Simulation summary

- WCrLa3O6S3 (P6_3/m): r²SCAN electrons per atom (filled shells, La 5d) 1.2, band centre from the valence band top (filled shells, La 5d) -3.70 eV, electrons per atom (filled shells, La 4f) 0.2, band centre from the valence band top (filled shells, La 4f) -2.63 eV, electrons per atom (filled shells, Cr 3d) 4.7, band centre from the valence band top (filled shells, Cr 3d) -2.08 eV
- C20H10Cl2N2 (C2/c): r²SCAN+rVV10 field gradient Vzz (N) -9.91 ×10²¹ V/m², field gradient's asymmetry (N) 0.31, quadrupole coupling size (N) 4.90 MHz, highest NQR line (N) 4.05 MHz, field gradient Vzz (Cl) 36.2 ×10²¹ V/m², field gradient's asymmetry (Cl) 0.14
- Y-Sc-In compound YScIn2 (Fm-3m): r²SCAN states at the Fermi level 0.38 per eV per atom
- UCrB4 (uranium chromium boride) (Pbam): r²SCAN states at the Fermi level per eV per atom of its element (U 6d) 0.16, states at the Fermi level per eV per atom of its element (U 5f) 1.41, states at the Fermi level per eV per atom of its element (Cr 3d) 0.70, states at the Fermi level per eV per atom of its element (B 2p) 0.057
- Cu-Ag compound Cu4Ag3 (I4/mmm): r²SCAN unscreened plasma energy of free electrons 8.65 eV, least unscreened plasma energy over polarisations 8.14 eV, plasmonic quality −ε1/ε2 at 633 nm 2.6, sunlight absorbed by an opaque piece 16 %, daylight through a 10 nm film 45 %, width of hyperbolic range 0.00 eV
- CoSr2SbO6 (P2_1/c): r²SCAN+U shifted to the HSE06 gap refractive index at long wavelengths 2.10, electronic permittivity 4.42, refractive index at 589 nm 2.22, birefringence at long wavelengths 0.194, birefringence at 589 nm 0.271, Abbe number 10
- SnAg3I2F6 (C2/m): r²SCAN volume 19.7 Å³ per atom
- Er-Pt compound Er5Pt3 (P6_3/mcm): r²SCAN mean Bader charge (Er) 1.37 e, mean Bader charge (Pt) -2.24 e
- Ba2CuSnS5 (barium copper tin sulfide) (Cmc2_1): r²SCAN+rVV10 volume 25.0 Å³ per atom
- sulfur(VI) oxide (Ama2): r²SCAN+rVV10 shifted to the HSE06 gap onset of direct absorption at 1 per μm 6.81 eV, calculated onset above band gap 0.18 eV, onset of direct absorption at 10 per μm 8.31 eV, direct absorption at 589 nm 0.00 per μm, efficiency of an ideal solar cell 0.5 μm thick by direct absorption 0.0 %
- C24H24FeN6O2Se2 (P-1): r²SCAN+rVV10 effective density of valence states at 300 K 3.7e+20 per cm³, distance to the next valence band of its spin 1.74 eV, distance to the valence top of the other spin 1.56 eV
- RbMg4Bi2Sb (rubidium magnesium bismuth antimonide) (P4/mmm): r²SCAN+rVV10 electrons per atom (filled shells, Rb 4p) 6.0, band centre from the valence band top (filled shells, Rb 4p) -11.79 eV, electrons per atom (filled shells, Bi 6s) 1.9, band centre from the valence band top (filled shells, Bi 6s) -10.12 eV, electrons per atom (filled shells, Bi 6p) 4.7, band centre from the valence band top (filled shells, Bi 6p) -1.45 eV
- Na2AgHgF8 (sodium silver mercury fluoride) (P-1): r²SCAN net magnetic moment 0.08 μB per atom
- Sr2BiGaSe5 (Cmc21): r²SCAN+rVV10 electrons per atom (filled shells, Se 4p) 4.9, band centre from the valence band top (filled shells, Se 4p) -1.99 eV
- C14H10Cu2N6O (Pc): r²SCAN+rVV10 field gradient Vzz (O) -13.0 ×10²¹ V/m², field gradient's asymmetry (O) 0.40, quadrupole coupling size (O) 8.06 MHz, highest NQR line (O) 2.35 MHz
- ZnSrSbF (P4/nmm): r²SCAN hole mass (in the ab plane) 0.26 m_e